Calculated properties

Compound	Space group	Method	Result
KO₆Ti₂Y	C2/c	r2SCAN meta-GGA	mean Bader charge on potassium atoms 0.86 e; mean Bader charge on yttrium atoms 2.27 e; mean Bader charge on titanium atoms 2.25 e; mean Bader charge on oxygen atoms -1.27 e
Ag₂Nb₃Se₆Te	Amm2	r2SCAN meta-GGA	mean Bader charge on silver atoms 0.31 e; mean Bader charge on niobium atoms 1.40 e; mean Bader charge on tellurium atoms 0.02 e; mean Bader charge on selenium atoms -0.81 e
LiOTl	Pmmn	r2SCAN+rVV10	occupation n_6s per Tl atom 1.5; mean energy of the filled thallium 6s states measured from the valence band edge -4.13 eV; occupation n_6p per Tl atom 1.0; mean energy of the filled thallium 6p states measured from the valence band edge -2.68 eV; occupation n_2p per O atom 5.2; mean energy of the filled oxygen 2p states measured from the valence band edge -1.83 eV
AgGe₂Rh₅Y₂	P4/mbm	r2SCAN meta-GGA	Y-site Vzz -4.48 ×10²¹ V/m²; ηQ(Y) 0.41; Ag-site Vzz 0.37 ×10²¹ V/m²; ηQ(Ag) 0.00; Ge-site Vzz -3.62 ×10²¹ V/m²; ηQ(Ge) 0.51
MgNi₃Sc₂	P4/mmm	r2SCAN meta-GGA	Drude plasma frequency 5.74 eV; root-mean-square Fermi velocity 5.72 ×10⁵ m/s; ρλ 8.74 ×10⁻¹⁶ Ω m²; lowest free-carrier plasma energy 5.48 eV; maximum Drude plasma frequency 6.22 eV; ρ0λ along the best axis 7.33 ×10⁻¹⁶ Ω m²
Nb6InSi	Pm-3	r2SCAN meta-GGA	heat of formation -0.2 eV/atom
FeLa₄Mg	F4̄3m	r2SCAN meta-GGA	bulk elastic modulus 29 GPa
Ba2CuAgP2	P-6m2	r2SCAN+rVV10	ε1 at 633 nm 17; ε″(633 nm) 12
Be₈Re₃Ta	P3m1	r2SCAN meta-GGA	calculated band-gap energy 0.0 eV
FeRu₂Ta	P4/mmm	r2SCAN meta-GGA	ε1 at 633 nm 16; ε″(633 nm) 39
K₄O₁₂Pa₃Sn	Im3̄m	r2SCAN meta-GGA	reflectivity (450 nm) 10 %; reflectivity (550 nm) 9 %; reflectivity (633 nm) 7 %; reflectivity (650 nm) 7 %
AlGaPd₂Sr₂	Ibam	r2SCAN meta-GGA	electronic density of states at the Fermi level N(EF) 0.56 per eV per atom
C₁₁H₁₅N₅O₆	P2₁	r2SCAN+rVV10	mean Bader charge on carbon atoms 0.59 e; mean Bader charge on hydrogen atoms 0.28 e; mean Bader charge on oxygen atoms -0.97 e; mean Bader charge on nitrogen atoms -0.99 e
TiB	Pnma	r2SCAN meta-GGA	closest B–B contact distance 1.81 angstrom; first-neighbor distance r(Ti–B) 2.35 angstrom
KCd2P3O10	P21/m	r2SCAN + spin-orbit coupling	SOC-induced valence-band spin splitting 0.00 meV; VB spin-splitting coefficient α 0.00 eV Å; conduction-band spin splitting Δc 0.00 meV; linear spin-splitting coefficient of the conduction band 0.00 eV Å
Ba₂HfSSe₃	Immm	HSE06 hybrid DFT	calculated band-gap energy 1.3 eV
Ir₄LaSn₆	I4̄2m	r2SCAN meta-GGA	occupation n_5s per Sn atom 1.4; tin 5s band centre (filled states only, Fermi level at zero) -8.39 eV; occupation n_5p per Sn atom 2.6; tin 5p band centre (filled states only, Fermi level at zero) -4.03 eV
Au₃Ca₂Sr₂	R3̄m	r2SCAN meta-GGA	reflectivity (450 nm) 27 %; reflectivity (550 nm) 64 %; reflectivity (633 nm) 75 %; reflectivity (650 nm) 77 %
Br₈SrTl₂U	P1̄	r2SCAN+U	effective DOS Nv (T = 300 K) 4.7e+20 per cm³; spacing between the uppermost valence band and the next one of like spin 0.00 eV; depth of the opposite-spin valence-band top below the VBM 0.00 eV
C₂F₃La₆N	C2/m	r2SCAN meta-GGA	bare intraband plasma frequency ħω_p 3.93 eV; smallest eigenvalue of the unscreened plasma frequency tensor 3.08 eV; lowest-energy plasmon 10.35 eV; fraction of incident sunlight absorbed by an opaque specimen 51 %; T_vis of a 10 nm film 68 %; width of the hyperbolic region 0.00 eV
La₃OPd	Pnma	r2SCAN meta-GGA	Drude plasma frequency 2.10 eV; root-mean-square Fermi velocity 2.43 ×10⁵ m/s; ρλ 29.1 ×10⁻¹⁶ Ω m²; lowest free-carrier plasma energy 1.99 eV; maximum Drude plasma frequency 2.26 eV; ρ0λ along the best axis 26.5 ×10⁻¹⁶ Ω m²
Zr6GaSn	Pm-3	r2SCAN meta-GGA	bare intraband plasma frequency ħω_p 3.58 eV; lowest-energy plasmon 16.22 eV; plasmonic quality factor −ε1/ε2 at 633 nm 0.26; fraction of incident sunlight absorbed by an opaque specimen 36 %; T_vis of a 10 nm film 23 %; mean ε2 over 800–2500 nm (interband only, no Drude term) 52
K₂O₆PbSc₂	C2/m	r2SCAN meta-GGA	electron DOS effective mass 0.83 m₀; Nc at 300 K 1.9e+19 per cm³; CB1–CB2 separation 2.49 eV; hole mass 4.7 m₀; density-of-states mass md* for holes 13 m₀; effective DOS Nv (T = 300 K) 1.2e+21 per cm³
La₁₆Ni₈O₃₃	I4̄	r2SCAN+U	net magnetization 0.2 μ_B/atom